Simulation summary

## uncovered (101̄0) face of ZnO in the wurtzite structure, reaction HfCl4 → HfCl3* + Cl* (dissociative adsorption), 1.34 nm² supercell
r2SCAN+rVV10 results
TS distance between the Hf and O atoms that become bonded: 2.00 angstrom
TS distance between the Cl and Zn atoms that become bonded: 2.22 angstrom
TS bond length of the Hf–Cl bond that is cleaved: 3.50 angstrom
lower limit of the transition-state imaginary frequency: 75 cm⁻¹

## H-transfer step from adsorbed CH₃C(O)CHCHCHCH to the Rh(111) surface, CH₃C(O)CHCHCHCH* → CH₂C(O)CHCHCHCH* + H*
r2SCAN+rVV10//rev-vdW-DF2 results
remark: not checked against measurements; the slab's lower magnetic state isn't used
reaction energy relative to isolated adsorbed species, without coadsorbate interactions: -0.33 eV

## bare copper(111), reaction [C6H5S]* + Hf(NMe2)4 → NMe2* + [C6H5S]Hf(NMe2)3 (Hf(NMe2)4 = tetrakis(dimethylamido)hafnium) at a full inhibitor layer of benzenethiol (bound by PhSH → C6H5S* + ½ H2; 5.4 per nm²), less one molecule per cell,, surface cell area 1.48 nm²
rev-vdW-DF2//r2SCAN+rVV10 results
remark: not checked against measurements; a higher saddle may lie on the way; an inhibitor lifts off the surface, over an unknown barrier; from a constrained structure, not a true saddle
energy of the transition state with respect to the separated reactants: 1.64 eV
activation barrier relative to the adsorbed state: 2.21 eV

## Al interstitial in hydrogenated amorphous silicon (a-Si:H, 10 at.% H), charge q = +1, average of all cells
PBEsol on r2SCAN geometries results
remark: not checked against measurements; a learned potential made the glass; a saddle is unconfirmed
migration energy barrier to a distance of 10 Å, referenced to the lowest site: 1.89 eV

## untwisted double-layer MoSe₂ with staggered AbA BcB stacking order, under 2 GPa of vertical compressive stress, atomic planes lettered upward, capitals mark anions
optB86b-vdW results
remark: not checked against measurements
potential step (top vacuum minus bottom vacuum): -77.5 mV
ω_shear (rigid layers): 23.3 cm⁻¹
interlayer breathing mode frequency in the rigid-layer approximation: 39.7 cm⁻¹
E_VB(K) − E_(VB−1)(K): 87 meV
V_top − V_bottom (mean electrostatic potential at each layer's atoms): -73.3 mV

## P21/c Hf₀.₅Zr₀.₅O₂ with 9.38% of the cations replaced by Be, charge-balanced by O vacancies at 4.69% site concentration, relaxed lattice parameters and positions (zero stress), one Zr₁₅Hf₁₄Be₃O₆₁ SQS, no configurational averaging
LDA results
ε_r^S (static, mean): 16.9
lowest principal clamped static permittivity ε^S: 14.8
intermediate principal static dielectric constant at constant strain: 17.4
largest principal static ε_r at constant strain: 18.4

## gas-phase dissociative electron attachment e⁻ + As(SiMe3)Cl2 → As(SiMe3)Cl + Cl⁻
B2GP-PLYP-D3(BJ)//ωB97X-D3(BJ) results
remark: not checked against measurements
thermochemical threshold at 0 K: -0.30 eV

## interstitially incorporated Na in amorphous MgAl₂O₄, net charge +1, Fermi energy at midgap, cell average over ground-state sites
r2SCAN+rVV10 on r2SCAN geometries results
remark: not checked against measurements; a learned potential made the glass
formation energy in the Na-rich limit (bulk Na reference): -1.71 eV
insertion energy relative to an isolated Na atom: -2.84 eV

## 4H-SiC, Cᵢ-Hᵢ pair, 4H polytype, charge 0, Cs symmetry, local vibrational mode: the 7th highest of 7, in a phonon gap
r2SCAN results
fraction of the mode's kinetic energy localized on the defect's C atom: 0.32
mode KE fraction on one Si at 1.81 Å from defect C (higher of 2 values): 0.11
lesser of the fractional contributions to the mode kinetic energy from the 2 Si neighbours 1.81 Å away from the C of the defect: 0.11
proportion of the vibrational mode's kinetic energy localised on one carbon atom 1.40 Å from the defect's carbon: 0.10
fraction of the mode's kinetic energy on a nearby Si atom (larger contribution of 2 such atoms): 0.10
fractional contribution of a nearby silicon atom to the kinetic energy of the mode (lesser of 2 such contributions): 0.03

## clean (111) surface of iridium, Cl atom (bonded to Si) of intact adsorbed SiCl4, at a coverage of 0.98/nm²
RPBE ΔSCF on r2SCAN+rVV10 geometries results
remark: not checked against measurements; at best metastable, as a reacted form is lower; a charge-transfer final state, so the main line may lie higher
Cl 2p3/2 BE shift (after adding the work function of the surface without adsorbates, reference: Cl attached to Si in SiCl₄ vapor): -2.47 eV

## SiHOC(CH₃)(CHC(CH₃)(O))* → SiOC(CH₃)(CHC(CH₃)(O))* + H* on the Si-terminated PtSi(011) surface (b < a < c)
harmonic transition-state theory on optB88-vdW//rev-vdW-DF2 results
remark: the same calculation in rev-vdW-DF2 missed its lab check on barriers
log10 of the forward rate constant in s⁻¹ at 200 °C: 7.9
log10 of the forward rate constant in s⁻¹ at 300 °C: 8.9
log10 of the forward rate constant in s⁻¹ at 400 °C: 9.6
base-10 logarithm of the per-site reverse rate constant in s⁻¹ at 300 °C and unit coverages: 7.5

## gaseous CrI3
PBE0-D3(BJ) results
total dipole moment: 0.00 D
HOMO level: -7.58 eV
calculated frontier orbital energy gap: 2.76 eV
ZPE correction to the electronic energy: 5.5 kJ mol⁻¹
absolute entropy at 298 K (standard state): 392 J/(mol K)
harmonic wavenumber of the most intense infrared absorption: 327 cm⁻¹

## ZrO₂ in the tetragonal P42/nmc structure with Be replacing 6.25% of the cations, charge-balanced by vacancies on 3.12% of the O sites, relaxed lattice parameters and positions (zero stress), one Zr₃₀Be₂O₆₂ SQS, no configurational averaging
LDA results
remark: the same calculation in r2SCAN+rVV10 missed its lab check
ε_r^S (static, mean): 34.7
lowest principal clamped static permittivity ε^S: 22.5
intermediate principal static dielectric constant at constant strain: 33.7
largest principal static ε_r at constant strain: 47.8

## L21 Ni₂CuSn, r2SCAN-optimized geometry
PBEsol results
remark: the lattice has imaginary phonons at 295 K in one or more functionals
ballistic conductance per unit area across the (001) plane: 1.07 ×10¹⁵ S/m²
ballistic conductance per unit area across the (110) plane: 1.04 ×10¹⁵ S/m²
ballistic conductance per unit area across the (111) plane: 1.07 ×10¹⁵ S/m²

## O segregant at the N-terminated Mo(110)/TiN(111) coincidence interface, one solute atom per 0.98 nm², with TiN strained 0.2% and -2.7% to fit a 14:13 surface-cell match at 0.8° rotation
PBEsol results
remark: the same calculation in r2SCAN missed its lab check; an idealized interface, with no sites tried inside the TiN; the fracture surfaces are metastable
effect of solute on work of separation, per solute atom, Rice-Wang (positive = cohesion-enhancing, negative = embrittling), Mo-side fracture surface carrying the solute: -2.50 eV

## zinc-blende SiGe (F-43m), interstitial C, an ordered alloy, net spin 1 μB at charge +1 and 0 μB at charge 0
HSE06 results
remark: such energies were too low in their lab check
vertical luminescence energy for conduction-band electron capture, initial defect charge +1: 0.72 eV
vertical absorption energy for exciting an electron from the defect at charge 0 to the conduction band: 0.93 eV
vertical PL energy, valence band hole captured by the defect at q = 0: 0.16 eV
vertical photoionization energy for hole emission from charge state +1: 0.37 eV

## a-In–Ga–Zn–O with cation ratio In:Ga:Zn = 1:1:4, hydroxyl's O at interstitial H (charge +1)
r2SCAN ΔSCF results
remark: a learned potential made the glass; some sites include a lasting rearrangement of the glass
1σ scatter in ΔE_B(O 1s) over 15 sites: 0.48 eV

## reaction Ti(CH3CH(CH2)CH3)(N(CH3)2)2Cl* + H* → Ti(N(CH3)2)2Cl* + CH3CH(CH3)CH3* on Al-terminated γ-TiAl(110)
r2SCAN+rVV10//rev-vdW-DF2 results
remark: this method puts whole depositions too far uphill; the slab's lower magnetic state isn't used
reaction energy relative to isolated adsorbed species, without coadsorbate interactions: -0.45 eV

## SiH4 adsorbed on bare rutile TiO2(110), coverage 0.87 per nm², intact
rev-vdW-DF2//r2SCAN+rVV10 results
remark: not checked against measurements; depends on the slab's thickness; at best metastable, as a reacted form is lower in r2SCAN+rVV10
electronic adsorption energy ΔE_ads, exothermic negative: -0.40 eV

## quartz (SiO₂) (P3₂21, #154), point defect Ptᵢ, charge -1, spin 1/2, about C1 symmetry, nucleus: Si with 4 O at 1.66 to 1.86 Å and 1 Pt at 2.20 Å, 2.2 Å from the atom with the most spin
r2SCAN on HSE06 geometries results
remark: this charge is never the stable one; the isotropic part lacks core polarization
²⁹Si isotropic hyperfine coupling constant: -77.1 MHz
b(²⁹Si) (A∥ = a + 2b): -5.72 MHz

## diamond-cubic Ge, point defect Li_Ge, relaxed off-site Li, interstitial–vacancy-like configuration, defect charge -3
PBEsol results
remark: rough, as its electronic state depends on the k-points; the host's gap nearly or wholly closes in this functional; rough, as a distortion around the defect is nearly unstable; the force constants are rough; sensitive to a small gap between the defect's levels
longitudinal force constant between Li and each of the 3 nearest Ge atoms neighboring it or its starting site: 2.1 eV/Å²
longitudinal spring constant between lithium and its 4th through 6th nearest germanium atoms among the neighbors of its relaxed and initial positions: 1.7 eV/Å²
longitudinal spring constant between lithium and its 7th through 8th nearest germanium atoms among the neighbors of its relaxed and initial positions: 0.5 eV/Å²
longitudinal spring constant between lithium and its 9th nearest germanium atom among the neighbors of its relaxed and initial positions: 0.2 eV/Å²
longitudinal spring constant between lithium and its 10th through 12th nearest germanium atoms among the neighbors of its relaxed and initial positions: 0.0 eV/Å²

## reaction of the F⁻ anion with Ge(SiH₃)(OH)₂–SiH₃ (model compound for SiGe) that cleaves the Ge–Si linkage in water, direct mechanism with no adduct intermediate, 6 additional explicit waters, etchant concentration 1 mol/L
r2SCAN-D4/SMD//B3LYP-D4 results
remark: this method missed its lab check; the change with temperature is unreliable; ωB97M-V's barriers for Ge and SiGe are far above those from measured etch rates
log10(k_Eyring/s⁻¹) per bond at 80 °C with 1 mol/L etchant: -6.5

## amorphous InGaZnO₄ surface bearing 6.9 OH groups per nm², reaction O-H* + Si(OEt)4 → O-Si(OEt)3* + EtOH (first ligand exchange), 1.16 nm² supercell
RPBE//r2SCAN+rVV10 results
remark: not checked against measurements; one patch of a glass that a learned potential made
reaction energy after desorption of the gaseous product, relative to the separated reactants: -0.09 eV
best-site reaction energy including product desorption, from separated reactants to separated products (best of the sites found): -0.08 eV
E(adsorbed products) − E(separated reactants), before desorption: 0.17 eV
energy of desorption of the gaseous product: -0.26 eV

## initially bare Al(100), after adsorbing 25.1 O per nm², reaction 1/2 O2(g) → O(surface), 1.27 nm² cell
RPBE//r2SCAN+rVV10 results
remark: r2SCAN+rVV10 missed its lab check; a rebuilt layer, which a real surface needn't reach
mean energy of reaction for building up this coverage from zero: -4.38 eV
mean energy of reaction for raising the coverage from 18.9 per nm² to this value: -4.49 eV

## C (Fd-3m), interstitial C next to interstitial C, charge +1, spin 1/2, about C2h symmetry, nucleus: C with 4 C at 1.52 to 1.65 Å, 2.44 Å from the atom with the most spin, mean of 2 alike
r2SCAN on HSE06 geometries results
net unpaired spin inside the atomic Voronoi polyhedron: 0.009 electrons

## anatase TiO₂ co-doped with 2 In and 1 W on Ti sites per 8 formula units, relaxed to zero stress, lowest-energy configuration sampled, SG P1
r2SCAN+rVV10 results
remark: not checked against measurements
shortest crystallographic axis length: 3.837 angstrom
intermediate lattice parameter: 3.848 angstrom
largest lattice constant: 9.966 angstrom
V_cell/Z: 36.78 Å³
maximum ionic displacement relative to the ideal sites: 0.23 angstrom

## a-In–Ga–Zn–O with cation ratio In:Ga:Zn = 5:1:6, O vacancy (charge +1; the missing O was bonded to 2 In, 1 Ga and 1 Zn; nearest metals Ga at 1.8 Å, In at 2.0 Å, Zn at 2.4 Å, In at 2.7 Å and In at 3.6 Å)
LAK on r2SCAN geometries results
remark: not checked against measurements; a learned potential made the glass; this form is never the stable one in HSE06
square root of the second central moment of the full EPR spectrum due to In, Ga and H hyperfine interactions: 81.3 mT
standard deviation of the complete electron paramagnetic resonance line shape from hyperfine coupling to all indium, gallium and hydrogen nuclei but the single largest contributor: 49.4 mT
normalized participation ratio of the spin density (~160-atom cell): 0.056

## gas-phase reaction HfI4 + SiH(OSiH3)3 → Hf(Si(OSiH3)3)I3 + HI, second reactant: a molecular model of a hydride; surface modeled: silica
ωB97X-D3(BJ) results
remark: the new group bends back onto the metal, which a surface may not allow
entropy of reaction at 298 K and 1 bar: -30.6 J/(mol K)
ΔZPE of reaction: -8.2 kJ mol⁻¹

## cubic Y₂O₃, point defect Pdᵢ
r2SCAN results
Bader charge on Pd for defect charge state q = +4: 1.22 e
Bader charge on Pd for defect charge state q = +3: 0.95 e
Bader charge on Pd for defect charge state q = +1: 0.35 e
Bader charge on Pd for defect charge state q = 0: -0.14 e
Bader charge on Pd for defect charge state q = -2: -1.03 e
Bader charge on Pd for defect charge state q = -3: -1.06 e

## SiClI₂* dissociation into SiClI* and I* on the Si-terminated C49-TiSi₂(021) surface (a < c < b)
rev-vdW-DF2 results
remark: not checked against measurements; the surface itself rearranges; an adsorbate has partly split
reaction energy relative to isolated adsorbed species, without coadsorbate interactions: -0.56 eV

## OSiO adsorbed on the Si-terminated (112) surface of tetragonal MoSi₂
r2SCAN+rVV10//rev-vdW-DF2 results
remark: the same calculation in rev-vdW-DF2 missed its lab check; the surface itself rearranges
reaction energy to form it from the gases H₂O, SiH₄ and H₂: -2.76 eV

## a-In–Ga–Zn–O with cation ratio In:Ga:Zn = 1:2:1, O atom (neighbours Ga at 1.88 Å (which has 4 O), Zn at 1.91 Å (3 O), Zn at 1.99 Å (5 O); 3.06 Å from the defect) at an O vacancy (charge +1; the missing O was bonded to 1 In, 1 Ga and 1 Zn; nearest metals In at 1.9 Å, Zn at 2.0 Å, Ga at 2.6 Å, Ga at 3.7 Å and Ga at 3.9 Å)
r2SCAN results
remark: not checked against measurements; a learned potential made the glass; this form is never the stable one in HSE06
¹⁷O isotropic hyperfine coupling constant: -66.0 MHz
smallest-magnitude principal value of the ¹⁷O hyperfine tensor: -45.0 MHz
¹⁷O hyperfine tensor eigenvalue of second-largest magnitude: -45.0 MHz
¹⁷O hyperfine tensor eigenvalue of greatest magnitude: -107 MHz